ordered Y₂Ge₁.₅Si₀.₅O₇ (#166) by DFT-r2SCAN => shallow-donor binding energy in the hydrogenic effective-mass approximation 23.73 meV, effective Bohr radius of a hydrogenic donor 17.9 Å, ε_static (point-charge screening) 16.8
Rb₂Li₆Pd (#164) by DFT-r2SCAN => net magnetization 0.00 μB per atom
H–Si–S–Si–OH dimer configuration by VASP (PBE, initial state) => core-level shift (CLS) of O 1s -0.11 eV, left-atom Si 2p BE shift -0.03 eV
Na₃TaI₂F₆(101̄) (#2) by r²SCAN+rVV10 => surface energy σ 0.23 J/m²